{"formula": "AlMe2Cl adsorbed on Si(111), with one CH3 on each top Si atom", "case": "associative (non-dissociative) adsorption at 0.87 nm⁻²", "xc": "HSE06-D3//r2SCAN+rVV10", "remark": "not checked against measurements; counts from the monomer, though the vapour can be largely dimers", "adsorption energy (negative if bound) [eV]": -0.52}
{"formula": "hexafluorobutadiene adsorbed on amorphous Al2O3 with 7.2 OH per nm²", "case": "coverage 0.90 per nm², intact", "xc": "rev-vdW-DF2//r2SCAN+rVV10", "remark": "not checked against measurements; one small patch, and a learned potential made the glass; the surface is metastable, as it has a lower form", "adsorption energy (negative if bound) [eV]": -0.68}
{"formula": "ZnMe2 adsorbed on α-cristobalite SiO2(101) with 2.4 OSiMe3 and 2.4 OH per nm²", "case": "coverage 0.61 per nm², intact", "xc": "RPBE-D3//r2SCAN+rVV10", "remark": "not checked against measurements; distant slab atoms move, so it may depend on the cell's size; one of several forms of this termination", "adsorption energy (negative if bound) [eV]": -0.52}
{"formula": "tBuOH adsorbed on hydroxylated monoclinic HfO2(-111), with 2.3 terminal OH and 2.3 bridging OH per nm²", "case": "associative (non-dissociative) adsorption at 0.76 nm⁻²", "xc": "HSE06-D3//r2SCAN+rVV10", "remark": "not checked against measurements", "adsorption energy (negative if bound) [eV]": -1.45}